When wurtzite AlN with B on 12.5% of the cation sites and Y on 12.5% of the cation sites (stress-free, one quasi-random Al36B6Y6N48 cell, uniform polarization reversal through the layered hexagonal structure) is calculated with GGA-PBEsol (remark: the same calculation in r2SCAN+rVV10 missed its lab check; real films switch at far lower fields), the intrinsic switching field from the maximum slope of the energy path, forward is 52.8 MV/cm and the Ec,int from the path's maximum slope, backward direction is 39.3 MV/cm.

We ran CCSD(T)//ωB97X-D3(BJ) on the gas-phase dissociative ionization e⁻ + AlH(OEt) → AlH⁺ + OEt + 2 e⁻ (remark: not checked against measurements; a structure keeps a stray imaginary mode) and found that its 0 K thermochemical threshold energy is 11.73 eV.

When the HBr + chlorinated monoclinic HfO2(-111) system with 2.3 terminal and 6.9 bridging Cl per nm² (coverage 0.76 per nm², intact) is calculated with r2SCAN+rVV10, the deformation energy of the surface is 0.01 eV, the ΔE_def of the adsorbate is 0.01 eV, the adsorbate-surface interaction energy E_int at the adsorbed geometry is -0.30 eV, the nonlocal dispersion component of E_ads is -0.13 eV, the change in zero-point energy upon adsorption is 0.03 eV and the highest normal-mode wavenumber of the adsorbate in the harmonic approximation is 2391 1/cm.

When the reaction Mo(NtBu)2(NMe2)2 → C12H29MoN4* + H* (by C-H scission, with the H going to the surface's N; Mo(NtBu)2(NMe2)2 = bis(tert-butylimido)bis(dimethylamido)molybdenum) on clean TiN(100) surface (1.78 nm² cell) is calculated with RPBE//r2SCAN+rVV10 (remark: r2SCAN+rVV10 missed its lab check on barriers; other bonds change too), the ΔE‡ (from the adsorbed state) is 1.86 eV and the transition-state level, with the zero of energy at the separated reactants is 2.35 eV.

When Cu_Ta in Ta (Im-3m, cubic) is calculated with RPBE + defect scattering theory, the Δρ0/c in the dilute limit is 4.36 μΩ cm per at.%.

We ran GGA-PBEsol on random substitution of molybdenum by aluminum in Mo2N (I41/amd, tetragonal) (6.2 per 100 lattice sites, or 9% of the Mo sites) (remark: the perfect host distorts too; even the perfect host changes shape in PBEsol, so it may not keep this structure) and found that its RMS atomic displacement from lattice sites is 0.08 angstrom and its largest principal strain against the perfect crystal at equal volume (in any cell, uncertain by up to 2 points) is 2.2 %.

We ran rev-vdW-DF2//r2SCAN+rVV10 on the reaction Ru(dmbd)(CO)3 → Ru(dmbd)(CO)2* + CO* (Ru(dmbd)(CO)3 = tricarbonyl(2,3-dimethylbutadiene)ruthenium) at a full inhibitor layer of butylphosphonic acid (bound by BuPO3H2 → PC4H10O3* + ½ H2; 5.4 per nm²) on clean Cu(111) (1.48 nm² cell) (remark: not checked against measurements; a surface atom is drawn up, over an unknown barrier; from a constrained structure, not a true saddle; the inhibitors move aside, over an unknown barrier) and found that its transition-state level, with the zero of energy at the separated reactants is 3.52 eV and its ΔE‡ (from the adsorbed state) is 3.90 eV.

We ran ωB97X-D3(BJ) on the gas-phase reaction Ru(cymene) + Si(NH2)4 → RuH(NHSi(NH2)3)(cymene) (second reactant: a molecular model of an amino group; surface modeled: silicon nitride; cymene: p-cymene) (remark: the new group bends back onto the metal, which a surface may not allow) and found that its Hirshfeld partial charge on Ru in the reaction product is 0.34 e.

When an O atom (bonded to 2 In and 1 Ga; 2.63 Å from the defect) at an O vacancy holding one H (charge +1; as H on metal; the missing O was bonded to 3 In and 1 Zn; nearest metals In at 1.9 Å, In at 2.2 Å, In at 2.3 Å, Ga at 3.5 Å and Zn at 3.5 Å) in a-In–Ga–Zn–O with cation ratio In:Ga:Zn = 2:1:1 is calculated with LAK on r2SCAN geometries (remark: such values missed their lab check; a learned potential made the glass; includes a lasting rearrangement of the glass), the ¹⁷O quadrupolar coupling constant C_Q is 4.75 MHz.

When the aqueous cleavage of the Si-N bond of Si(OH)3-NHSiH3 (a cluster model of silicon nitride) by HO2⁻ (keeping its O-O bond) (3 further explicit waters, etchant at 1 mol/L, associative path) is calculated with LC-ωPBE-D3(BJ)/SMD//B3LYP-D4 (remark: this method missed its lab check; ωB97M-V's Si-N barriers are far below those from measured etch rates), the effective activation Gibbs energy at 25 °C (maximum rise above the lowest preceding minimum, reactants included) is 51.8 kJ/mol and the per-bond log10 TST rate (rate in s⁻¹) for 1 M etchant at T = 25 °C is 3.7.

When the reaction SiH2Cl2(g) → SiHCl2* + H* (dissociative adsorption; SiHCl2 goes to the C atom and H to the Si atom) at two bonded surface atoms (bare Si and bare C) on 4H-SiC(11-20) with H on all other sites (1.07 nm² cell) is calculated with r2SCAN+rVV10, the Si-C bond length of the newly formed bond in the product is 1.91 angstrom and the H-Si bond length of the newly formed bond in the product is 1.47 angstrom.

When the surface step CH3CH2OH* + Cl* → CH3CH2O* + HCl* on the (111) face of nickel is calculated with harmonic transition-state theory on rev-vdW-DF2 (remark: this method missed its lab check on barriers), the log10 of the forward reaction rate per site in s⁻¹ at unit coverages and 200 °C is -0.1, the log10 of the forward reaction rate per site in s⁻¹ at unit coverages and 300 °C is 2.2, the log10 of the forward reaction rate per site in s⁻¹ at unit coverages and 400 °C is 3.8 and the common logarithm of the rate constant of the back reaction in s⁻¹ per site, at 300 °C and unit coverages is 9.3.

When randomly distributed Si vacancies in TiSi (Pnma, orthorhombic) (6.2 per 100 lattice sites, or 12% of the Si sites) is calculated with GGA-PBEsol, the D_calc is 4.22 g/cm3 and the volume change relative to the perfect crystal with the same number of lattice sites (uncertainty at least 0.5 percentage points) is -2.0 %.

We ran ωB97M-V//r2SCAN+rVV10 on a neutral B atom on Al's site in clean Al-adatom AlN(0001)-(2×2) surface (1.00 nm² cell) (remark: r2SCAN+rVV10 missed its lab check) and found that its segregation energy from the fifth atomic layer to an adatom's place (negative if favourable) is -1.80 eV, its segregation energy from the fifth atomic layer to the top atomic layer (a site that bears an adatom) (negative if favourable) is -0.49 eV, its segregation energy from the fifth atomic layer to the top atomic layer (a threefold site) (negative if favourable) is -0.84 eV and its third-atomic-layer segregation energy referenced to the fifth atomic layer (negative if exothermic) is -0.16 eV.

We ran r2SCAN + T-matrix on interstitial Zn in α-Al2O3 (R-3c) (charge +2) (remark: not checked against measurements; the defect's scattering is probably a little low; a weak resonance can come from the cell's size) and found that its resonance frequency for phonon scattering is 4.4 THz.

When Al on Sc's site in cubic Sc2O3 (Ia-3) (in its lowest form at each charge) is calculated with r²SCAN (remark: not checked against measurements), the relaxation volume (charge state +1, electron reservoir at the VBM) is -6.3 Å^3 and the relaxation volume in charge state +1 with the Fermi level at the conduction band minimum is -4.9 Å^3.